First-principles data

| formula | symmetry | system | functional | remark | result |
|---|---|---|---|---|---|
| TiTaWRh | F-43m | - | DFT-r2SCAN | - | mean Fermi velocity 3.842 10⁵ m/s; Drude plasma energy (mean over directions) 3.142 eV; resistivity times mean free path, ρλ (mean over directions) 23.25 10⁻¹⁶ Ω m² |
| Hf2ZnN | R-3m | -1.2% biaxial strain in the (0001) plane | DFT-PBEsol | doubtful | mean Fermi velocity 4.262 10⁵ m/s |
| Zr-Mg compound Zr3Mg | Pmmm, no. 47 | lattice parameters set to Zr3Zn values | DFT-PBEsol | doubtful | mean Fermi velocity 3.091 10⁵ m/s |
| Nb-W compound NbW3 | Immm, no. 71 | - | mBEEF | doubtful | mean Fermi velocity 8.166 10⁵ m/s |
| Mg-Ta-Zr compound MgTa2Zr | P4mm, no. 99 | - | r²SCAN-L | doubtful | mean Fermi velocity 2.574 10⁵ m/s |
| Bi2AsN | P4/mmm, no. 123 | - | WC | doubtful | mean Fermi velocity 5.070 10⁵ m/s |
| ZrS | P4/nmm | +1.6% biaxial strain in the (110) plane, other dimensions held | TM | doubtful | mean Fermi velocity 4.433 10⁵ m/s |
| tantalum zinc silicide TaZnSi2 | P4/mmm, no. 123 | - | rev-vdW-DF2 | doubtful | mean Fermi velocity 5.430 10⁵ m/s |
| LaHf2Ni | P4/mmm | - | HISS+SOC | doubtful | mean Fermi velocity 3.408 10⁵ m/s |
| BaCuAs2 | R-3m | - | N12 | doubtful | mean Fermi velocity 5.181 10⁵ m/s |
| Cu-Ag compound CuAg | P4/nmm, no. 129 | - | DFT-PBEsol | doubtful | mean Fermi velocity 10.85 10⁵ m/s |
| Cu3Au-type CdPt3 | - | lattice parameters set to Pt3Ag values | DFT-HSE06 | doubtful | mean Fermi velocity 5.022 10⁵ m/s |
| Ba-Ir-Cu compound Ba2IrCu | R3m, no. 160 | at 2 GPa | optB88-vdW | doubtful | mean Fermi velocity 2.709 10⁵ m/s |
| Sr-Li-Cu compound SrLiCu2 | R-3m, no. 166 | - | WC | - | mean Fermi velocity 5.886 10⁵ m/s |
| B2 PdMn | Pm-3m, no. 221 | - | TM | not the ground state; doubtful | mean Fermi velocity 5.099 10⁵ m/s |
| Sc-La-Ag-Cu compound ScLaAgCu | F-43m, no. 216 | - | MGGAC | doubtful | mean Fermi velocity 3.258 10⁵ m/s |
| L12 Pt3Cr | - | (001) in-plane biaxial strain of +1.5%, no out-of-plane cell relaxation | WC | doubtful | mean Fermi velocity 2.787 10⁵ m/s |
| L12 Pd3Ti | - | biaxial ε_∥ = -0.75%, (111) plane | HISS | - | mean Fermi velocity 3.351 10⁵ m/s; energy relative to the unstrained cell 2.115 meV/atom; mean in-plane stress, positive in tension -3.115 GPa |
| Mg-La-Au-Ga compound MgLaAuGa | F-43m, no. 216 | - | WC | - | mean Fermi velocity 6.574 10⁵ m/s |
| Sc2RuIr | P4/mmm | on the lattice of Sc2RuNi | OFR2 | - | mean Fermi velocity 6.932 10⁵ m/s |
| tantalum antimonide TaSb2 | I4/mmm, no. 139 | - | DFT-r2SCAN | doubtful | mean Fermi velocity 7.648 10⁵ m/s |
| ZrZn | Pm-3m | - | r²SCAN+SOC | doubtful | mean Fermi velocity 2.779 10⁵ m/s |
| YNiRh | P-6m2 | on the lattice of YNiCu | DFT-r2SCAN | - | mean Fermi velocity 1.918 10⁵ m/s; largest spin moment on one atom 0.000 μB |
| W-Mo-Ir-Al compound WMoIrAl | Pmmm, no. 47 | - | TM | doubtful | mean Fermi velocity 3.636 10⁵ m/s |